PBEsol predicts that AuLaO (space group P4/nmm) has a frequency of the lowest Γ-point optical mode (negative values denote imaginary frequencies) of 46.36 1/cm. LDA predicts that a (100)-oriented film of CuIr (~11 Å slab cut parallel to {111} of the cubic parent structure, with Ag occupying the outermost Cu sites) has a N(E) within ~0.2 eV of E_F of 1.180 states/eV per atom. r2SCAN predicts that a neutral cadmium vacancy (VCd) (site 4 of 6) in Cd6MgSeTe6 (space group R3m) (42 atoms/cell) has an avg. 1NN radial relaxation around the defect (+ outward, − inward) of -0.248 Å and a max. displacement of host atoms of 0.290 Å. PET-OMat-S (machine-learned potential) predicts that AlGa2AsTe3 (space group Cm) has a formation energy from the elements of -0.35 eV/atom. AM05 predicts that the (10-10) surface of Zn3Cd2MgS6 (space group P31m) (film thickness 17.6 Å) has a calculated bandgap of 2.28 eV. HISS predicts that MgCa3Ba4 (space group P4/mmm) has a N(E) within ~0.4 eV of E_F of 1.102 states/eV per atom. HSE06 predicts that Al7In4GeP12 (space group P1) (long dopant–dopant distance) has a shortest Ge–Ge distance of 6.803 Å. r2SCAN gives the (100) surface of FePd6Zn5 (space group C2/m) (6.5 Å film) a N(E) within ~0.2 eV of E_F of 0.419 states/eV per atom, a spin polarization near E_F of -25.85 % and a largest atomic spin magnetic moment of 3.393 μ_B.